crystal, system, theory, remark, "formation energy of the added O (relative to O2 at 0 K, uncorrected) [eV]"
orthorhombic (Pca2_1) Hf0.5Zr0.5O2(001) ferroelectric capacitor with Mo(110) electrodes at zero bias, "8 cation planes thick, ordered alloy, bcc Mo strained to fit the film, abrupt single-domain model, polarization counted from cubic fluorite, polarized from bottom to top, with one added O atom between cation planes 4 and 5 from the bottom, one per 79 Å², neutral cell", RPBE on r2SCAN+rVV10 geometries, not checked against measurements, 1.85